Calculated properties

| Compound | Space group | System | Functional | Work function φ [eV] |
|---|---|---|---|---|
| TaW7 intermetallic | P4/mmm | (101) facet, outermost layer 2 W, subsurface 2 W and 2 W | r2SCAN | 4.2 |